Simulation summary

Task: estimate the PET-OMat-S (machine-learned potential) result for Ti2ZrCN2 (P3m1, no. 156) (-1% uniaxial strain along [1-100]).
Answer: volume per atom 10.7 Å^3/atom

Q: What does PET-MAD-S 1.6 (machine-learned potential) give for Ge3Si7 (R3m, no. 160)?
A: The Voigt–Reuss–Hill shear modulus is 50.76 GPa, the modulus of elasticity (Hill average) is 126.3 GPa, the elastic stiffness constant C11 is 157.5 GPa, the elastic stiffness constant C12 is 49.07 GPa, the elastic stiffness constant C13 is 40.23 GPa and the elastic stiffness constant C33 is 166.2 GPa.